Simulation summary

According to ωB97X-D3(BJ), the transition state of the gas-phase protolysis Cu(dmap)2 + CH3OH → Cu(CH3O)(dmap) + Hdmap (doublet path; Hdmap: 1-dimethylamino-2-propanol, dmap: 1-dimethylamino-2-propoxide) has a length of the Cu-N bond being cleaved of 2.05 angstrom, an order of the breaking copper-nitrogen bond from Mayer analysis of 0.77, a length of the H-O bond being cleaved of 1.34 angstrom, an order of the breaking hydrogen-oxygen bond from Mayer analysis of 0.35, a forming Cu–O bond length of 2.15 angstrom and a Mayer's bond order for the nascent copper-oxygen bond of 0.37.
At the ωB97X-D3(BJ) level, the gas-phase ligand exchange Cu(dmap)2 + SiH3N(CH3)2 → Cu(N(CH3)2)(dmap) + SiH3OCH(CH2N(CH3)2)(CH3) (dmap: 1-dimethylamino-2-propoxide) shows a Cu-N bond length in the first product (bond formed by the reaction) of 1.81 angstrom, a Mayer bond order (MBO) of the newly formed Cu–N bond in the first product of 1.04, a Hirshfeld partial charge on the Cu atom of the first product of 0.49 e, a r(Si–O) for the bond formed in the second product of 1.66 angstrom, a MBO(Si–O) for the new bond in the second product of 1.21 and a Hirshfeld atomic charge of Si in the second reaction product of 0.32 e.
At the ωB97X-D3(BJ) level, gaseous Cu(nacnac)(C2H4)⁺ (doublet, cation of: (N,N'-dimethyl-2,4-pentanediiminato)(ethylene)copper) shows a Cu–N distance (center to ligand) of 1.987 angstrom, a Cu–C distance (center to ligand) of 2.045 angstrom, a C2H4-Cu-N angle of 131 degrees and a θ(N–Cu–N) of 99 deg.